First-principles data

| Crystal | Space group | System | Method | Result |
|---|---|---|---|---|
| BiSbSeTe2 | R3m | sheet, 2 layers | PBE0@PBE | calculated bandgap 1.11 eV |
| zinc-blende cadmium oxide | - | (110) surface, 10.6 Å thick | LDA | electron affinity (EA) 5.68 eV |
| YIn2GaO6 | R3 | neutral gallium-on-yttrium antisite, vs. pure elements, 40 atoms/cell | PET-OMat-S (machine-learned potential) | E_form 4.92 eV |
| TiPt2PdSi4 | Pm | antimony substituting for silicon (site 1 of 4), dopant: Sb, 25% | revPBE | DOS within ~0.4 eV of EF 0.560 states/eV per atom |